First-principles data

compound & space group & theory & result \\
\hline
Sc3RhO & Cmcm & r²SCAN & resistivity times mean free path along worst axis 33.5 ×10⁻¹⁶ Ω m² \\
La$_{8}$Ir$_{3}$Te$_{4}$S & R-3m & r2SCAN+rVV10 & bulk modulus 67 GPa \\
gallium tantalate & I4$_{1}$md & r²SCAN & hole mass (in the ab plane) 1.8 m_e; hole mass (along c) 2.3 m_e \\
Sc$_{4}$GeCSb & Cmcm & r²SCAN & electrons per atom (filled shells, Sc 3d) 1.8; band centre from the Fermi level (filled shells, Sc 3d) -2.67 eV; electrons per atom (filled shells, Ge 4s) 1.5; band centre from the Fermi level (filled shells, Ge 4s) -8.65 eV; electrons per atom (filled shells, Ge 4p) 3.5; band centre from the Fermi level (filled shells, Ge 4p) -2.32 eV \\